crystal; space group; case; theory; remark; result
wurtzite aluminium nitride; -; O_N–B_Al center, charge 0, spin 1/2, about Cs symmetry, nucleus: B with 3 N at 1.59 to 1.60 Å and 1 Al at 2.46 Å, part of the defect and with the most spin; PBEsol on HSE06 geometries; -; "isotropic hyperfine parameter a for ¹¹B 93.6 MHz; axial part b of the boron-11 hyperfine tensor (where A∥ = a + 2b) 30.3 MHz; ¹¹B quadrupolar coupling constant CQ -0.11 MHz; spin-up minus spin-down electron count in the atom's Voronoi cell 0.435 electrons"
c-boron nitride; -; Co_B defect, charge 0, spin 1, about Cs symmetry, nucleus: B with 4 N at 1.53 to 1.58 Å, 2.6 Å from the atom with the most spin, mean of 2 alike; PBEsol on HSE06 geometries; -; "isotropic hyperfine parameter a for ¹¹B 1.44 MHz; axial part b of the boron-11 hyperfine tensor (where A∥ = a + 2b) 1.18 MHz; spin-up minus spin-down electron count in the atom's Voronoi cell 0.008 electrons"
hafnium(IV) silicate (HfSiO4); #141; Si_Hf–B_Si center, charge -2, spin 1/2, about Cs symmetry, nucleus: B with 4 O at 1.46 to 1.54 Å, part of the defect, 2.41 Å from the atom with the most spin; hybrid DFT (HSE06); in a test radical the isotropic part was over 25% off the all-electron value; "isotropic hyperfine parameter a for ¹¹B -0.52 MHz; axial part b of the boron-11 hyperfine tensor (where A∥ = a + 2b) 0.61 MHz"
sinoite (disilicon dinitride oxide); -; C_N–B_Si center, charge -1, spin 1/2, about C1 symmetry, nucleus: B with 1 O at 1.49 Å, 2 N at 1.60 Å and 1 C at 1.63 Å, part of the defect, 1.63 Å from the atom with the most spin; PBEsol on HSE06 geometries; -; "isotropic hyperfine parameter a for ¹¹B -18.9 MHz; axial part b of the boron-11 hyperfine tensor (where A∥ = a + 2b) 1.55 MHz; ¹¹B quadrupolar coupling constant CQ -1.00 MHz; spin-up minus spin-down electron count in the atom's Voronoi cell 0.000 electrons"